Calculated properties

## bixbyite In$_{2}$O$_{3}$(111) with a bridging hydroxyl coverage of 3.4 OH/nm², reaction O-H* + InMe2Cl → O-InMeCl* + CH4 (first ligand exchange), in-plane supercell area 1.78 nm²
RPBE//r2SCAN+rVV10 results
remark: not checked against measurements
adsorption energy before reaction (negative if bound): -0.56 eV
reaction energy (from the separated reactants to the separated products): -1.41 eV
reaction energy (from the separated reactants to the adsorbed products, before desorption): -1.33 eV
desorption energy of the gaseous product: -0.07 eV

## (110) ZnF$_{2}$ surface, ligand transfer F* + BBr3 → Br* + BFBr2, which hands Br to a top Zn atom (originally bonded to 5 F), 1.65 nm² slab cell
r2SCAN+rVV10 results
zero-point correction to the activation barrier (from the adsorbed state): -0.02 eV
zero-point correction to the transition-state energy (relative to the separated reactants): 0.02 eV
zero-point correction to the adsorption energy before reaction: 0.04 eV

## a-InGaZnO$_{4}$ terminated by OH at an areal density of 6.9 nm⁻², band of the O-H stretch of weakly hydrogen-bonded OH bonded to two Zn (one mode per cell) at the reacting site after the step O-AlCl2* + H2O → O-AlCl(OH)* + HCl (earlier: AlCl3 monomer binds at O-H and loses Cl as HCl), 1.2 nm² per periodic cell
rev-vdW-DF2 results
remark: one small patch, and a learned potential made the glass; the product may have lower forms
mean length of the stretching bonds: 0.978 Å

## bimolecular gas-phase exchange GeH$_{2}$(CH$_{3}$)$_{2}$ + Al(CH$_{3}$)$_{3}$ → GeH(CH$_{3}$)$_{3}$ + AlH(CH$_{3}$)$_{2}$
transition-state theory with Eckart tunneling on r2SCAN-D4//ωB97X-D3(BJ) results
remark: not checked against measurements
log10 of the rate constant in cm³ molecule⁻¹ s⁻¹ (100 °C, high-pressure limit): -27.2
log10 of the rate constant in cm³ molecule⁻¹ s⁻¹ (200 °C, high-pressure limit): -24.6
log10 of the rate constant in cm³ molecule⁻¹ s⁻¹ (300 °C, high-pressure limit): -22.9
log10 of the rate constant in cm³ molecule⁻¹ s⁻¹ (400 °C, high-pressure limit): -21.7

## fully H-terminated diamond (111), i.e. one H atop each top-layer C, ordered monolayer of the alkene C12H7F17 (C-H* + R-CH=CH2 → C-CH2CH2R*, R = 1H,1H,2H,2H-perfluorodecyl), packing density 3.04 molecules/nm², 1 per supercell
r2SCAN+rVV10 on rev-vdW-DF2 geometries results
remark: not checked against measurements
reaction energy per molecule (from the uncoated surface and the gas, negative if favourable): -1.30 eV

## beta-Si$_{3}$N$_{4}$ (space group P6$_{3}$/m), substitutional Sn impurity at the Si site, -2 charge state, Sn relaxes to an interstitial-like position next to the vacated site
HSE06 (partly with r2SCAN force constants) + T-matrix results
remark: not checked against measurements; the defect's scattering is probably a little low; a charged defect's resonance can depend on the cell's size; this method makes the pure crystal's conductivity far too high
lowest resonant phonon-scattering frequency (sharp or broad, from the scattering phase shifts): 3.2 THz

## IrAl (space group Pm-3m), Ar interstitial migration
RPBE on rescaled r2SCAN geometries results
remark: not checked against measurements; the real crystal is probably full of vacancies, unlike this ideal one; the small cell strains the interstitial, raising its energy; the small cell strains the saddle, raising its energy
migration barrier for diffusion in three dimensions (without zero-point energy): 0.31 eV
migration barrier for diffusion in three dimensions (with zero-point energy from r2SCAN): 0.30 eV

## HBr adsorbed on AlN(10-10), with one OH on each top Al and one H on each top N, coverage 1.08 per nm², reacted: split into Br (unbound) and H (on O), 1 Br-H bond opened
rev-vdW-DF2//r2SCAN+rVV10 results
remark: not checked against measurements; the surface is metastable, as it has a lower form; other products may be lower
reactive adsorption energy from the gas (negative if exothermic): -0.80 eV